DFT results

We ran r²SCAN+rVV10 shifted to the HSE06 gap on RbIn2AcCl6 [R3] and found that its refractive index in the long-wavelength limit is 1.88, its ε_inf is 3.53, its optical constant n at 589 nm is 1.94, its birefringence Δn at long wavelengths is 0.005, its birefringence at 589 nm is 0.011 and its reciprocal dispersive power is 19.
When C4H3NO4S4 [P21/c] is calculated with r²SCAN+rVV10 shifted to the HSE06 gap, the refractive index in the long-wavelength limit is 2.02, the ε_inf is 4.10, the optical constant n at 589 nm is 2.40, the birefringence Δn at long wavelengths is 0.503, the birefringence at 589 nm is 0.887 and the direct absorption edge (α = 1 μm⁻¹) is 2.24 eV.
When C23H27BrO4 [P1] is calculated with r²SCAN+rVV10 shifted to the HSE06 gap, the refractive index in the long-wavelength limit is 1.68, the ε_inf is 2.81, the optical constant n at 589 nm is 1.71, the birefringence Δn at long wavelengths is 0.198, the birefringence at 589 nm is 0.227 and the reciprocal dispersive power is 31.
When Nb3P6TeO24 [R3] is calculated with r²SCAN shifted to the HSE06 gap, the refractive index in the long-wavelength limit is 2.09, the ε_inf is 4.36, the optical constant n at 589 nm is 1.65, the birefringence Δn at long wavelengths is 0.211, the birefringence at 589 nm is 0.321 and the direct absorption edge (α = 1 μm⁻¹) is 1.12 eV.
When BaSrSn2Se4 [P2/m] is calculated with r²SCAN+rVV10 shifted to the HSE06 gap, the refractive index in the long-wavelength limit is 2.92, the ε_inf is 8.50, the optical constant n at 589 nm is 3.38, the birefringence Δn at long wavelengths is 0.090, the birefringence at 589 nm is 0.156 and the direct absorption edge (α = 1 μm⁻¹) is 2.06 eV.
We ran r²SCAN+rVV10 shifted to the HSE06 gap on CsKTl2Br4 [P2/m] and found that its refractive index in the long-wavelength limit is 1.87, its ε_inf is 3.50, its optical constant n at 589 nm is 1.93, its birefringence Δn at long wavelengths is 0.012, its birefringence at 589 nm is 0.014 and its reciprocal dispersive power is 21.
When BaPbZn2F8 [I-4] is calculated with r²SCAN shifted to the HSE06 gap, the refractive index in the long-wavelength limit is 1.58, the ε_inf is 2.49, the optical constant n at 589 nm is 1.59, the birefringence Δn at long wavelengths is 0.000, the birefringence at 589 nm is 0.001 and the reciprocal dispersive power is 54.
We ran r²SCAN+rVV10 shifted to the HSE06 gap on Sr3PbBr6Cl2 [C2/m] and found that its refractive index in the long-wavelength limit is 1.83, its ε_inf is 3.33, its optical constant n at 589 nm is 1.87, its birefringence Δn at long wavelengths is 0.046, its birefringence at 589 nm is 0.051 and its reciprocal dispersive power is 25.
When CdCoIO6 [P312] is calculated with r²SCAN shifted to the HSE06 gap, the refractive index in the long-wavelength limit is 2.09, the ε_inf is 4.35, the optical constant n at 589 nm is 2.15, the birefringence Δn at long wavelengths is 0.173, the birefringence at 589 nm is 0.201 and the reciprocal dispersive power is 24.
We ran r²SCAN+rVV10 shifted to the HSE06 gap on Tl2BaTe2 [R-3m] and found that its refractive index in the long-wavelength limit is 2.98, its ε_inf is 8.91, its optical constant n at 589 nm is 3.53, its birefringence Δn at long wavelengths is 0.180, its birefringence at 589 nm is 0.319 and its direct absorption edge (α = 1 μm⁻¹) is 2.44 eV.
We ran r²SCAN+rVV10 shifted to the HSE06 gap on C17H14O2 [Cc] and found that its refractive index in the long-wavelength limit is 1.98, its ε_inf is 3.91, its optical constant n at 589 nm is 2.21, its birefringence Δn at long wavelengths is 0.769, its birefringence at 589 nm is 1.168 and its direct absorption edge (α = 1 μm⁻¹) is 2.70 eV.
We ran r²SCAN shifted to the HSE06 gap on Ba6Mg11F34 [P-1] and found that its refractive index in the long-wavelength limit is 1.46, its ε_inf is 2.13, its optical constant n at 589 nm is 1.47, its birefringence Δn at long wavelengths is 0.007, its birefringence at 589 nm is 0.008 and its reciprocal dispersive power is 110.
We ran r²SCAN shifted to the HSE06 gap on CsPb [I41/acd] and found that its refractive index in the long-wavelength limit is 3.30, its ε_inf is 10.9, its optical constant n at 589 nm is 3.85, its birefringence Δn at long wavelengths is 0.018, its birefringence at 589 nm is 0.154 and its direct absorption edge (α = 1 μm⁻¹) is 1.03 eV.
When Na2Mn3Cl8 [C2/m] is calculated with r²SCAN+U shifted to the HSE06 gap, the refractive index in the long-wavelength limit is 1.70, the ε_inf is 2.90, the optical constant n at 589 nm is 1.73, the birefringence Δn at long wavelengths is 0.016, the birefringence at 589 nm is 0.017 and the reciprocal dispersive power is 42.
When FrAcS2 [R-3m] is calculated with r²SCAN+rVV10 shifted to the HSE06 gap, the refractive index in the long-wavelength limit is 2.09, the ε_inf is 4.37, the optical constant n at 589 nm is 2.17, the birefringence Δn at long wavelengths is 0.052, the birefringence at 589 nm is 0.061 and the reciprocal dispersive power is 17.
We ran r²SCAN+rVV10 shifted to the HSE06 gap on La[B(OH)4](SO4)·H2O [P-1] and found that its refractive index in the long-wavelength limit is 1.58, its ε_inf is 2.49, its optical constant n at 589 nm is 1.59, its birefringence Δn at long wavelengths is 0.031, its birefringence at 589 nm is 0.032 and its reciprocal dispersive power is 87.